Within HSEsol, tetragonal Li2SrSnSe4 in I-42m, #121 is found to have a calculated electronic band gap of 2.57 eV.